Simulation summary

[r2SCAN-D4//ωB97X-D3(BJ)] the gas-phase ion-pair formation e⁻ + TeCl(NHtBu) → TeCl⁻ + NHtBu⁺ (rearranged) + e⁻ (remark: not checked against measurements): thermochemical onset at 0 K = 4.90 eV
[CCSD(T)//ωB97X-D3(BJ)] gas-phase dissociative ionization e⁻ + V(OMe)3 → V(OMe)2⁺ + OCH3 + 2 e⁻ (remark: not checked against measurements): thermochemical onset at 0 K = 10.67 eV
[CCSD(T)//ωB97X-D3(BJ)] gas-phase dissociative electron attachment e⁻ + ZnMe(SiMe3) → Zn(SiMe3)⁻ + CH3 (remark: not checked against measurements): thermochemical onset at 0 K = 2.13 eV
[B2GP-PLYP-D3(BJ)//ωB97X-D3(BJ)] gas-phase dissociative electron attachment e⁻ + Ir(iPr-amd)(C2H4) → Ir(iPr-amd)⁻ (rearranged) + C2H4, iPr-amd: N,N'-diisopropylacetamidinato (remark: not checked against measurements; includes a large, rough spin-orbit shift; a ground state's spin is unsure; spin-contaminated): thermochemical onset at 0 K = 2.10 eV
[r2SCAN-D4//ωB97X-D3(BJ)] gas-phase dissociative electron attachment e⁻ + PMe2(SiMe3) → PMe2 + SiMe3⁻ (remark: not checked against measurements): thermochemical onset at 0 K = 2.14 eV
[PBE0-D3(BJ)//ωB97X-D3(BJ)] gas-phase reaction e + TeH(NiPr2) → NiPr2⁺ + TeH⁻ + e (ion-pair formation, rearranged cation) (remark: not checked against measurements): thermochemical onset at 0 K = 4.22 eV
[CCSD(T)//ωB97X-D3(BJ)] gas-phase dissociative electron attachment e⁻ + InMe3(C2H4) → InMe2(C2H4)⁻ (as loosely held pieces) + CH3 (remark: not checked against measurements): thermochemical onset at 0 K = 1.59 eV
[B2GP-PLYP-D3(BJ)//ωB97X-D3(BJ)] the gas-phase dissociative ionization e⁻ + Co(acac)(C4H6) → Co(acac) + 1,3-C4H6⁺ + 2 e⁻, acac: acetylacetonato, ligand: butadiene (remark: not checked against measurements; spin-contaminated; an electronic state is unsure): thermochemical onset at 0 K = 10.86 eV
[CCSD(T)//ωB97X-D3(BJ)] gas-phase electron-impact dissociative ionization ReOF4 + e⁻ → F⁺ + ReOF3 + 2e⁻ (remark: not checked against measurements; some of this molecule's thresholds have a large triples correction): thermochemical onset at 0 K = 22.01 eV
[B2GP-PLYP-D3(BJ)//ωB97X-D3(BJ)] the gas-phase ion-pair formation e⁻ + SbCl3(thf) → SbCl2(thf)⁺ + Cl⁻ + e⁻, thf: tetrahydrofuran (remark: not checked against measurements): thermochemical onset at 0 K = 6.22 eV
[CCSD(T)//ωB97X-D3(BJ)] gas-phase dissociative electron attachment e⁻ + AlMe(NMe2)2 → Al(NMe2)2⁻ + CH3 (remark: not checked against measurements): thermochemical onset at 0 K = 2.38 eV
[B2GP-PLYP-D3(BJ)//ωB97X-D3(BJ)] gas-phase dissociative ionization e⁻ + VCl3(OSiMe3) → VCl2(OSiMe3)⁺ + Cl + 2 e⁻ (remark: not checked against measurements): thermochemical onset at 0 K = 11.26 eV
[ωB97M-V//ωB97X-D3(BJ)] gas-phase ion-pair formation e⁻ + SeMePh → SeMe⁻ + Ph⁺ + e⁻ (remark: not checked against measurements): thermochemical onset at 0 K = 9.53 eV
[r2SCAN-D4//ωB97X-D3(BJ)] the gas-phase dissociative electron attachment e⁻ + Mn(iPr-amd)2 → Mn(iPr-amd)⁻ + iPr-amd, iPr-amd: N,N'-diisopropylacetamidinato (remark: not checked against measurements): thermochemical onset at 0 K = 3.64 eV
[ωB97M-V//ωB97X-D3(BJ)] gas-phase dissociative electron attachment e⁻ + As(NEt2)2(OH) → As(NEt2)(OH) + NEt2⁻ (remark: not checked against measurements): thermochemical onset at 0 K = 1.86 eV
[ωB97M-V//ωB97X-D3(BJ)] gas-phase dissociative electron attachment e⁻ + Zr(NMe2)3(SMe) → Zr(NMe2)3 + SMe⁻ (remark: not checked against measurements): thermochemical onset at 0 K = 2.05 eV